Within r²SCAN, the (112) face of tetragonal La$_{2}$RuRh$_{3}$P$_{4}$ (P$\bar{4}$m2) (Rh-terminated, with P beneath) is found to have a workfunction of 3.87 eV.